Task: estimate the r²SCAN result for monoclinic intermetallic La3Ni2 [C2/m].
Answer: K 39.5 GPa

Task: estimate the r²SCAN result for YbNi4B [P6/mmm].
Answer: K 166 GPa

Q: What does r²SCAN+rVV10 give for orthorhombic C8H6AgF6N4P [Fdd2]?
A: The K is 18.4 GPa.

Task: estimate the r²SCAN result for tetragonal calcium nickel platinum silicide (Ca2NiPt4Si3) [P-4m2].
Answer: K 126 GPa